orthorhombic Ca₄Au₃Zn (space group Pmm2) by r²SCAN => V/N 25.4 Å³ per atom